r2SCAN+rVV10 run on 2×1 reconstruction of the clean Si(001) surface, reaction Si2Cl6(g) → Si2Cl5* + Cl* (dissociative adsorption; the two halves go to the two atoms of one dimer) at whichever two nearby dimer atoms give the lowest path (bare Si and bare Si), 2.36 nm² slab cell finished: Si-Si bond length of the newly formed bond in the product = 2.35 angstrom, Cl-Si bond length of the newly formed bond in the product = 2.07 angstrom